Simulation summary

At the r²SCAN level, Ca4LuO(BO3)3 in Cm shows a second-order elastic constant C44 of 26.5 GPa, a second-order elastic constant C55 of 47.8 GPa, a second-order elastic constant C66 of 59.2 GPa, a second-order elastic constant C15 of 8.6 GPa, a second-order elastic constant C25 of 2.9 GPa and a second-order elastic constant C35 of 4.4 GPa.

At the r2SCAN+rVV10 and r2SCAN level, AgZn2GaTe4 in I-42m shows a second-order elastic constant C11 of 69.9 GPa, a second-order elastic constant C12 of 41.8 GPa, a second-order elastic constant C13 of 42.5 GPa, a second-order elastic constant C33 of 67.5 GPa, a second-order elastic constant C44 of 28.8 GPa and a second-order elastic constant C66 of 28.8 GPa.